Within DFT-r2SCAN, gallium-site thallium in rhombohedral AlGaPdLa in R3m (site fraction 1/8) is found to have a substitution energy of 0.92 eV.

Within DFT-HSE06, potassium-site calcium (14-fold site) in tetragonal PdK$_{5}$O$_{2}$I in P4/mmm (site fraction 1/20) is found to have a substitution energy of -0.38 eV.

Within DFT (LDA), Si substituting for In in RbInAs in C2/m (1 in 12) (remark: doubtful: it includes the strain energy of another functional's geometry) is found to have a substitution energy of 1.01 eV.

Co substituting for Mn in Mn2B in I4/mcm (1 in 16) was studied in DFT-PBEsol, where its substitution energy equals 0.56 eV.